Calculated properties

amorphous InGaZnO4 generated with a cooling rate of 3 K/ps, O atom (bonded to 2 In and 2 Zn; 3.13 Å from the defect) at an O vacancy holding one H (charge -1; as H on metal; the missing O was bonded to 2 In, 1 Ga and 1 Zn; nearest metals Zn at 1.7 Å, Ga at 1.7 Å, In at 2.0 Å, In at 2.3 Å and Zn at 3.2 Å); r2SCAN (remark: not checked against measurements; a learned potential made the glass; it may ionize in a larger cell; metals trap two of the electrons, and in HSE06 such forms are almost never as stable as charge +1; without the cell's charged background, about 0.2 eV higher per unit of positive charge; with the core hole its sign may differ); O 1s XPS binding energy shift (initial-state approximation) referenced to the mean of all O sites in the defect-free film: -0.72 eV; defect-induced initial-state shift in the O 1s binding energy of the same atom: -0.14 eV
gas-phase reaction SiMe4 + H2O → SiMe3(OH) + CH4; ωB97M(2)//PBE0-D3(BJ); heat of reaction at 298 K (ΔH, negative if exothermic): -102.9 kJ/mol
a free-standing (100) film of 6 cation layers cut from monoclinic (P21/c) HfO2, with 2 HCl taken up on each face per 27 Å² cell; r2SCAN+rVV10 (remark: not checked against measurements); mean d(cation–Cl) for 1-coordinate Cl at the surface: 2.39 Å; average Bader charge of surface Cl bonded to 1 cation: -0.63 e; average bond length d_avg of surface O coordinated to 4 metal atoms: 2.17 Å; Bader partial charge averaged over surface oxygen atoms bridging 4 cations: -1.34 e; mean cation–OH bond distance for 2-fold coordinated OH at the surface: 2.14 Å; average net charge from Bader analysis of surface OH attached to 2 metal centers: -0.66 e
zircon-type HfSiO4, O vacancy (VO), charge +2, atom: Hf with 7 O at 1.99 to 2.27 Å, 2.3 Å from the defect; PBEsol ΔSCF on r2SCAN geometries (remark: such values missed their lab check, which had only other elements; the frozen core may make Hf's shifts 10 to 20% too large); Hf 4f core-level shift relative to the perfect crystal: 0.83 eV